{"formula": "short-circuited metal-ferroelectric-metal capacitor with (001)-oriented Pca21 HfO2 and RuAl(110) electrodes", "case": "8 cation planes thick, CsCl-type RuAl strained to fit the film, abrupt single-domain model, polarization counted from cubic fluorite, polarized from bottom to top, with one O moved from the film's outermost layer into the electrode at the top interface, one per 79 Å², neutral cell", "xc": "r2SCAN+rVV10", "remark": "this method missed its lab check", "ΔE for O transfer (film → electrode) [eV]": 2.39}
{"formula": "a shorted capacitor of polar (Pca21) HfO2 (001) between NiSi2(110) electrodes", "case": "8 cation planes thick, fluorite-type NiSi2 strained to fit the film, abrupt single-domain model, polarization counted from cubic fluorite, polarized from bottom to top, with one O moved from the film's outermost layer into the electrode at the bottom interface, one per 79 Å², neutral cell", "xc": "PBEsol on r2SCAN+rVV10 geometries", "remark": "the same calculation in r2SCAN+rVV10 missed its lab check", "ΔE for O transfer (film → electrode) [eV]": 2.52}
{"formula": "short-circuited metal-ferroelectric-metal capacitor with (001)-oriented Pca21 ZrO2 and RuAl(110) electrodes", "case": "8 cation planes thick, CsCl-type RuAl strained to fit the film, abrupt single-domain model, polarization counted from cubic fluorite, polarized from bottom to top, with one O moved from the film's outermost layer into the electrode at the bottom interface, one per 80 Å², neutral cell", "xc": "LDA on r2SCAN+rVV10 geometries", "remark": "the same calculation in r2SCAN+rVV10 missed its lab check", "ΔE for O transfer (film → electrode) [eV]": 2.23}
{"formula": "MFM capacitor at 0 V (ferroelectric: Pca21 ZrO2 (001), both electrodes: Si-terminated WSi2 (001))", "case": "8 cation planes thick, tetragonal WSi2 strained to fit the film, abrupt single-domain model, polarization counted from cubic fluorite, polarized from bottom to top, with one O moved from the film's outermost layer into the electrode at the bottom interface, one per 53 Å², neutral cell", "xc": "LDA on r2SCAN+rVV10 geometries", "remark": "the same calculation in r2SCAN+rVV10 missed its lab check", "ΔE for O transfer (film → electrode) [eV]": 3.29}
{"formula": "zero-bias junction of FE Hf0.5Zr0.5O2(001) (Pca2_1) with Hf-terminated HfN(111) on both sides", "case": "8 cation planes thick, ordered alloy, rock-salt HfN strained to fit the film, abrupt single-domain model, polarization counted from cubic fluorite, polarized from bottom to top, with one O moved from the film's outermost layer into the electrode at the top interface, one per 79 Å², neutral cell", "xc": "PBEsol with a finer k-mesh on r2SCAN+rVV10 geometries", "remark": "the same calculation in r2SCAN+rVV10 missed its lab check; the electrode is strained by up to 5.3%; the film became distorted at an interface", "ΔE for O transfer (film → electrode) [eV]": 6.44}
{"formula": "a shorted capacitor of polar (Pca21) HfO2 (001) between Pt(110) electrodes", "case": "8 cation planes thick, fcc Pt strained to fit the film, abrupt single-domain model, polarization counted from cubic fluorite, polarized from bottom to top, with one O moved from the film's outermost layer into the electrode at the top interface, one per 79 Å², neutral cell", "xc": "LDA on r2SCAN+rVV10 geometries", "remark": "the same calculation in r2SCAN+rVV10 missed its lab check; the electrode is strained by up to 6.2%; an electrode reconstructed; the defect may be spread over several sites", "ΔE for O transfer (film → electrode) [eV]": 3.74}
{"formula": "(001)-oriented polar orthorhombic Hf0.5Zr0.5O2 (space group Pca2_1) between short-circuited (111)-oriented gold electrodes", "case": "8 cation planes thick, ordered alloy, fcc Au strained to fit the film, abrupt single-domain model, polarization counted from cubic fluorite, polarized from bottom to top, with one O moved from the film's outermost layer into the electrode at the bottom interface, one per 79 Å², neutral cell", "xc": "LDA on r2SCAN+rVV10 geometries", "remark": "the same calculation in r2SCAN+rVV10 missed its lab check; an electrode reconstructed; includes a change in the film far from the defect", "ΔE for O transfer (film → electrode) [eV]": 3.08}
{"formula": "short-circuited metal-ferroelectric-metal capacitor with (001)-oriented Pca21 ZrO2 and CoAl(110) electrodes", "case": "8 cation planes thick, CsCl-type CoAl strained to fit the film, abrupt single-domain model, polarization counted from cubic fluorite, polarized from bottom to top, with one O moved from the film's outermost layer into the electrode at the bottom interface, one per 80 Å², neutral cell", "xc": "spin-polarized r2SCAN+rVV10 on geometries relaxed without spin", "remark": "the same calculation in r2SCAN+rVV10 missed its lab check; the electrode is strained by up to 6.5%; an energy is sensitive to spin", "ΔE for O transfer (film → electrode) [eV]": 2.79}